Calculated properties

MgZnSn2As4 [C2] was studied in r2SCAN0, where its calculated energy band gap equals 1.82 eV.
Within HSE06+D3, AuAsS [Pca21] (+3% biaxial strain in the (001) plane) is found to have a calculated energy band gap of 1.04 eV.
Measurements on SbTaO4 (phase not stated) find a band gap of 3.7 eV (powder). SbTaO4 [Cmc21] was studied in r2SCAN, where its calculated energy band gap equals 3.02 eV.
Within r2SCAN, orthorhombic CaZrO3 (uniaxial strain ε = -0.8% along [010]) is found to have a calculated energy band gap of 4.54 eV.
Within HSE06, Cd4STe3 [R3m] is found to have a calculated energy band gap of 1.10 eV.
Within LDA (VWN), Sc5IrIn4 [P4/mmm] ((001)-plane biaxial strain: +1%, cell clamped out of plane) is found to have a calculated energy band gap of 0.00 eV.
Within HSE06, Cu2ZnGeSTe3 [Cm] (biaxially strained by +1.2% in the (001) plane) (remark: doubtful) is found to have a calculated energy band gap of 0.48 eV.
As measured, unstrained Si3N4 (c (cubic), Fd-3m) has a band gap of 4.8 eV. γ-Si3N4 (biaxially strained by +1.5% in the (111) plane) was studied in LDA, where its calculated energy band gap equals 2.91 eV.